Calculated properties

Q: What does r2SCAN+rVV10 shifted to the HSE06 gap give for TlCaScCl6 (thallium calcium scandium chloride) (P-31c, no. 163)?
A: The direct-transition absorption onset at α = 1 × 10⁴ cm⁻¹ is 4.73 eV, the theoretical E_onset − Eg is 0.28 eV, the direct-transition absorption onset at α = 10 × 10⁴ cm⁻¹ is 4.90 eV, the α_direct at λ = 589 nm is 0.00 per μm and the ideal solar cell efficiency for a 0.5 μm thick absorber with direct absorption only is 0.0 %.

Q: What does r2SCAN+rVV10 give for SrCaS2 (strontium calcium sulfide) (P6_3/mmc, no. 194)?
A: The hole effective mass in the ab plane is 2.3 m0 and the c-axis hole effective mass is 0.27 m0.

Q: What does DFT (r2SCAN) give for the Hf-Pt-Zn compound HfPtZn11 (C2/m, no. 12)?
A: The imaginary part of the dielectric constant due to interband transitions at 0.5 eV is 84, the imaginary part of the dielectric constant due to interband transitions at 0.75 eV is 67, the imaginary part of the dielectric constant due to interband transitions at 1 eV is 47, the imaginary part of the dielectric constant due to interband transitions at 1.25 eV is 32, the imaginary part of the dielectric constant due to interband transitions at 1.5 eV is 24 and the imaginary part of the dielectric constant due to interband transitions at 2 eV is 20.

Q: What does DFT (r2SCAN) give for BaPd4Si4 (I4/m)?
A: The barium 5p occupation number per atom is 6.0, the DOS-weighted average of E − EF over occupied Ba 5p states is -14.25 eV, the palladium 4d occupation number per atom is 9.3, the DOS-weighted average of E − EF over occupied Pd 4d states is -4.52 eV, the silicon 3p occupation number per atom is 2.9 and the DOS-weighted average of E − EF over occupied Si 3p states is -4.40 eV.